DFT results

Crystal  System  Method  Remark  Surface energy [J/m²]
(011) surface of non-polar orthorhombic (Pbcn) ZrO2  with water at a chemical potential of -1.5 eV from a free molecule's energy at 0 K, lowest termination found  r2SCAN+rVV10  this method missed its lab check; the Pbcn crystal isn't quite a minimum  1.66